Formula	Space group	Theory	Result
Nb2Cr2CN	#11	MACE-MPA-0 (machine-learned potential)	shear modulus (Hill average) 139.3 GPa; Young's modulus (Hill average) 361.8 GPa; Poisson's ratio (Hill average) 0.299; longitudinal speed of sound in a polycrystal 8.004 km/s; transverse speed of sound in a polycrystal 4.287 km/s; elastic Debye temperature 630.9 K
ordered Mg0.5Cd0.5O	#123	PBE+D3	shear modulus (Hill average) 67.03 GPa; Young's modulus (Hill average) 172.2 GPa; energy of mixing from MgO and CdO in the Fm-3m structure 130.6 meV/atom; Poisson's ratio (Hill average) 0.284; longitudinal speed of sound in a polycrystal 6.169 km/s; transverse speed of sound in a polycrystal 3.385 km/s